Simulation summary

| compound | space group | system | functional | result | expt. |
|---|---|---|---|---|---|
| hcp Pb | P63/mmc | (0001) surface, 11.7 Å film | MEAM (force field) | surface energy 0.35 J/m² | Pb (Fm-3m): mean surface energy 0.56 J/m² (generally measured just below melting point) |
| Ga3AsSb2 | #119 | (100) facet, 4.2 Å thick film | LDA | electron affinity 4.25 eV | - |